Simulation summary

## Ti3CoOsCu (P3m1)
r2SCAN results
formation enthalpy: -0.41 eV per atom

## KAs3O4Cl2 (P1)
r2SCANh results
formation enthalpy: -1.37 eV per atom

## CsNa9Lu10O20 (cesium sodium lutetium oxide) (I-4, #82)
HSE06 results
formation enthalpy: -2.77 eV per atom

## (C4H6O4)(HCl)2 (P-1, #2)
r2SCAN+D4 results
formation enthalpy: -0.70 eV per atom